First-principles data

Within MS1, the neutral point defect Vac_Zr (14-fold site) in tetragonal Pd5Zr3 (space group P4/mmm, no. 123) (32-atom host supercell) is found to have an average DOS within approximately ±0.4 eV of the Fermi level of 0.580 states/eV per atom.
Within r2SCAN, the point defect La_Y (next to 7 Pd) in orthorhombic CuPd3Y4 (space group Pmm2, no. 25) (site fraction 1/16) is found to have an average DOS within approximately ±0.4 eV of the Fermi level of 0.649 states/eV per atom.
Within r2SCAN, the point defect O_N (site 1 of 2) in monoclinic Al5N4As (space group Cm, no. 8) (site fraction 1/12) is found to have an average DOS within approximately ±0.4 eV of the Fermi level of 0.062 states/eV per atom.
Within HSE06, tetragonal Al3Ni9C (space group P4/mmm, no. 123) is found to have an average DOS within approximately ±0.4 eV of the Fermi level of 0.350 states/eV per atom.
Within HISS+SOC, the neutral point defect In_Sc (12-fold site) in orthorhombic InSc3O2 (space group Pmmn, no. 59) (24-atom host supercell) is found to have an average DOS within approximately ±0.4 eV of the Fermi level of 0.183 states/eV per atom.
Within vdW-DF-cx, Lu5ScZn5Si (space group Cmm2) is found to have an average DOS within approximately ±0.4 eV of the Fermi level of 0.677 states/eV per atom.
Within HSE06, substitutional vanadium on the Ti site in tetragonal Al4ZnNi2Ti (space group I4/mmm, no. 139) (site fraction 1/4) is found to have an average DOS within approximately ±0.4 eV of the Fermi level of 0.274 states/eV per atom.
Within optB88-vdW, L12 InPt3 (space group Pm-3m, no. 221) is found to have an average DOS within approximately ±0.4 eV of the Fermi level of 0.713 states/eV per atom.
The point defect In_Sn in hexagonal Sn2IrZr6 (space group P-62m, no. 189) (site fraction 1/6) was studied in r2SCAN+SOC, where its average DOS within approximately ±0.4 eV of the Fermi level equals 0.933 states/eV per atom.
Within PBEsol, tetragonal Ni2Pd2Pt4Fe11Mn (space group I4mm, no. 107) is found to have an average DOS within approximately ±0.4 eV of the Fermi level of 0.990 states/eV per atom, a spin polarisation near the Fermi level of -24.50 %, a maximum local spin moment of 2.944 Bohr magnetons and an enthalpy of mixing ΔH_mix from the P4mm end members Fe6Pt2PdNi and Mn6Pt2PdNi of 8.405 meV/atom.
Within r2SCAN, Cu substituting for Al in WAl12 (space group Im-3) (1 in 48) is found to have an average DOS within approximately ±0.4 eV of the Fermi level of 0.356 states/eV per atom.
The neutral point defect N_i in trigonal ZrHf3N2 (space group P-3m1, no. 164) (36-atom host supercell) was studied in SG4, where its average DOS within approximately ±0.4 eV of the Fermi level equals 0.570 states/eV per atom.
The neutral point defect Pd_Pt in rhombohedral Cu3Pd3Pt (space group R-3, no. 148) (28-atom host supercell) was studied in HSE06, where its average DOS within approximately ±0.4 eV of the Fermi level equals 0.557 states/eV per atom.
Within HSE06, the point defect Sr_Y (next to 2 Al, 10 Y and 1 Zn) in triclinic Al2ZnY8 (space group P-1, no. 2) (site fraction 1/24) is found to have an average DOS within approximately ±0.4 eV of the Fermi level of 0.763 states/eV per atom.
CaNbPd6 (space group P4/mmm) was studied in r2SCAN+SOC (remark: doubtful), where its average DOS within approximately ±0.4 eV of the Fermi level equals 0.394 states/eV per atom.
Within HSE06, the point defect Ge_Al in C11b AlCr2 (space group I4/mmm, no. 139) (site fraction 1/9) is found to have an average DOS within approximately ±0.4 eV of the Fermi level of 0.462 states/eV per atom.
The point defect Ag_Mg in tetragonal Au2MnMg (space group P4/mmm, no. 123) (site fraction 1/8) was studied in vdW-DF2, where its average DOS within approximately ±0.4 eV of the Fermi level equals 0.488 states/eV per atom, its spin polarisation near the Fermi level equals -35.86 %, its net μ_spin per cell equals 31.37 Bohr magnetons and its maximum local spin moment equals 3.740 Bohr magnetons.
Within PBEsol, the point defect Ag_Mg (site 2 of 5) in tetragonal SnInMg14 (space group P4/mmm, no. 123) (site fraction 1/28) is found to have an average DOS within approximately ±0.4 eV of the Fermi level of 0.392 states/eV per atom.
Within r2SCAN+rVV10, Pt substituting for Rh in MgRh2In (space group Fm-3m) (1 in 16) is found to have an average DOS within approximately ±0.4 eV of the Fermi level of 0.303 states/eV per atom.
Within BEEF-vdW, Ge substituting for Pd in L12 PdCu3 (space group Pm-3m) (1 in 8) is found to have an average DOS within approximately ±0.4 eV of the Fermi level of 0.318 states/eV per atom.
The neutral point defect Vac_Ge in rhombohedral PdBaGe2 (space group R-3m, no. 166) (52-atom host supercell) was studied in AM05, where its average DOS within approximately ±0.4 eV of the Fermi level equals 0.369 states/eV per atom.
Within PBEsol, a neutral Mg vacancy in MgY2Cu2 (space group P4/mbm) (30-atom cell) is found to have an average DOS within approximately ±0.4 eV of the Fermi level of 0.856 states/eV per atom.
A neutral Mo vacancy in HfZrMoN3 (space group P-6m2) (48-atom cell) was studied in HSE06, where its average DOS within approximately ±0.4 eV of the Fermi level equals 0.380 states/eV per atom.
Within r2SCAN, orthorhombic NiMg2S3O (space group Amm2, no. 38) is found to have an average DOS within approximately ±0.4 eV of the Fermi level of 0.232 states/eV per atom and an enthalpy of mixing ΔH_mix from the Cmmm end members Mg2NiO4 and Mg2NiS4 of 102.5 meV/atom.